First-principles data

crystal, symmetry, case, theory, electron affinity (EA) [eV], expt.
orthorhombic Cd₂ZnSeTe₂, Imm2, "(010)-oriented surface, 10.9 Å slab", LDA, 4.29, -
Ge2CO2, I-4m2, "sheet, 2 layers", r²SCAN+D3(BJ), 5.65, -
tetragonal zirconium oxide sulfide, P4/nmm, "(100)-oriented surface, 10.7 Å slab", PBE0, 3.78, -
Ga4TeSe3, Cm, "sheet, 2 layers", r²SCAN, 3.70, -
monoclinic magnesium metasilicate, C2/m, "(100)-oriented surface, 5.2 Å slab", LDA, 3.85, -
cadmium(II) selenide, -, "thin film exposing the (101̄0) face, ~11 Å thick, outermost Se replaced by S", WC, 4.54, -
trigonal SiH, P3̄m1, "two-dimensional (2D) nanosheet, 4-layer", LDA, 3.38, -
Al3P2As, Imm2, "(010) surface, 17.8 Å film", HSE06@PBE, 4.23, -
stishovite (SiO2), P42/mnm, "(100) surface, 8.4 Å film", RPBE, 4.15, "SiO2 (amorphous): electron affinity 0.9 eV (300 K, approximate)"
Ge2N2O, Cmc21, "(010) surface, 5.8 Å film", GGA-PBEsol, 4.92, -
SiGe, R3m, "(11-20) surface, 9.9 Å film, hydrogen-capped", GGA-PBE, 3.56, -
NaH, Fm-3m, "(110) surface, 11.9 Å film", LDA, 1.38, -